GaAlPSb (Pmm2), -1.2% uniaxial strain along [010] | PBEsol | longitudinal sound velocity vl (polycrystalline): 5.240 km s⁻¹ | transverse sound velocity vt of the polycrystalline aggregate: 2.950 km s⁻¹ | θD^el: 338.2 K
ordered Ge0.25Si0.75 (P3m1, #156), -1.5% uniaxial strain along [0001] | PET-OMAD-S (machine-learned potential) | average volume per atom: 20 Å^3/atom